Simulation summary

compound	system	theory	remark	result
amorphous Ga-Zn-O with Ga:Zn = 5:1	Ga atom (bonded to 5 O at 1.89 to 2.01 Å), no defects, quench #8	HSE06 on r2SCAN geometries	such values missed their lab check; a learned potential made the glass; the sign means little, as η is near 1	NQCC C_Q for Ga-71 12.5 MHz
amorphous In-Ga-Zn oxide (In:Ga:Zn = 1:4:1)	Ga atom (bonded to 5 O; to 4 O without the defect; 3.27 Å from the defect) at interstitial H (charge -1; as H on metal; nearest metals Ga at 1.6 Å, Ga at 1.6 Å, Ga at 2.5 Å, Ga at 3.1 Å and Ga at 3.3 Å)	HSE06 on r2SCAN geometries	such values missed their lab check; a learned potential made the glass; usually not the lowest form at this charge; includes a lasting rearrangement of the glass	NQCC C_Q for Ga-71 15.1 MHz
amorphous Ga-Zn oxide (Ga:Zn = 1:5)	Ga atom (bonded to 4 O at 1.83 to 1.86 Å) (the lower in coupling of 2 such), defect-free, quenched sample 4	HSE06 on r2SCAN geometries	such values missed their lab check; a learned potential made the glass	NQCC C_Q for Ga-71 -17.6 MHz
amorphous Ga-Zn-O with Ga:Zn = 2:1	Ga atom (bonded to 4 O; 2.08 Å from the defect) at an O vacancy (charge +2; the missing O was bonded to 3 Ga; nearest metals Ga at 2.1 Å, Ga at 2.1 Å, Ga at 2.6 Å, Ga at 2.8 Å and Zn at 2.9 Å)	HSE06 on r2SCAN geometries	such values missed their lab check; a learned potential made the glass	NQCC C_Q for Ga-71 27.7 MHz
amorphous In-Ga oxide (In:Ga = 1:5)	Ga atom (with a share of the trapped electrons; neighbours O at 1.85, 1.91 and 1.98 Å; nearest metal Ga at 2.44 Å; 4.99 Å from the defect) at interstitial H (charge -1; as a hydroxyl; nearest metals Ga at 2.6 Å, Ga at 2.6 Å, Ga at 2.7 Å, Ga at 2.8 Å and Ga at 3.0 Å)	LAK on r2SCAN geometries	such values missed their lab check; a learned potential made the glass; metals trap two of the electrons, and in HSE06 such forms are almost never as stable as charge +1; includes a lasting rearrangement of the glass	NQCC C_Q for Ga-71 -31.5 MHz; EFG asymmetry parameter η 0.64
amorphous In-Ga-Zn-O (In:Ga:Zn = 3:2:1)	Ga atom (bonded to 4 O; 2.96 Å from the defect) at an O vacancy with one H 2.8 Å away (charge -1; as H on metal; the missing O was bonded to 4 In; the metals nearest to the vacant site are In at 1.7 Å, In at 2.0 Å, In at 2.2 Å, In at 2.4 Å and Ga at 3.4 Å)	DFT (r2SCAN)	such values missed their lab check; a learned potential made the glass; it may ionize in a larger cell; metals trap two of the electrons, and in HSE06 such forms are almost never as stable as charge +1	NQCC C_Q for Ga-71 16.8 MHz; EFG asymmetry parameter η 0.20
amorphous Ga-Zn-O with Ga:Zn = 1:1	Ga atom (bonded to 4 O; 2.89 Å from the defect) at an O vacancy (charge +2; the missing O was bonded to 2 Ga and 1 Zn; nearest metals Zn at 2.5 Å, Ga at 2.9 Å, Ga at 2.9 Å, Zn at 2.9 Å and Ga at 3.1 Å)	HSE06 on r2SCAN geometries	such values missed their lab check; a learned potential made the glass; includes a lasting rearrangement of the glass; the sign means little, as η is near 1	NQCC C_Q for Ga-71 -23.4 MHz
amorphous In-Ga-O with In:Ga = 1:2	Ga atom (bonded to 4 O; 2.84 Å from the defect) at interstitial H (charge +1; as a hydroxyl; nearest metals Ga at 2.3 Å, Ga at 2.7 Å, In at 2.7 Å, Ga at 2.8 Å and Ga at 2.9 Å)	HSE06 on r2SCAN geometries	such values missed their lab check; a learned potential made the glass; includes a lasting rearrangement of the glass	NQCC C_Q for Ga-71 23.7 MHz
amorphous In-Ga-O with In:Ga = 1:1	Ga atom (bonded to 5 O; 3.54 Å from the defect) at an O vacancy (charge 0; the missing O was bonded to 3 Ga; nearest metals Ga at 1.5 Å, Ga at 1.6 Å, Ga at 2.4 Å, In at 3.4 Å and Ga at 3.4 Å)	LAK on r2SCAN geometries	such values missed their lab check; a learned potential made the glass	NQCC C_Q for Ga-71 -27.9 MHz
amorphous form of Ga₂O₃	Ga atom (bonded to 5 O; 3.71 Å from the defect) at an O vacancy with one H 2.4 Å away (charge -1; as H on metal; the missing O was bonded to 4 Ga; the metals nearest to the vacant site are Ga at 1.2 Å, Ga at 1.5 Å, Ga at 3.2 Å, Ga at 3.4 Å and Ga at 3.4 Å)	DFT (r2SCAN)	such values missed their lab check; a learned potential made the glass; metals trap two of the electrons	NQCC C_Q for Ga-71 7.1 MHz; EFG asymmetry parameter η 0.56